* Rh2YSr [Pmmn], (001) face: DFT-PBEsol γ_surf 0.34 J m-2
* Sr12CoMo11O48 [C2]: r²SCAN+U maximum local magnetic moment 0.52 μB, net magnetization 0.01 T